Crystal  Symmetry  System  Theory  Remark  Transition level above the valence band top at a hydrostatic volume change of -1.5% (+1/0) [eV]  Transition level above the valence band top at a hydrostatic volume change of +1.5% (+1/0) [eV]  Transition level above the valence band top at -2% biaxial strain in the (001) plane (+1/0) [eV]  Transition level above the valence band top at +2% biaxial strain in the (001) plane (+1/0) [eV]  Transition level above the valence band top at -1% strain under uniaxial stress along [100] in the most favourable orientation (+1/0) [eV]  Transition level above the valence band top at +1% strain under uniaxial stress along [100] in the most favourable orientation (+1/0) [eV]
4H-SiC  P63mc  B on Si's site next to a vacancy of C, in its lowest form at each charge  DFT-HSE06  its two charges lie on unlike sites or axes; not checked against measurements  2.185  2.182  2.256  1.928  2.028  2.056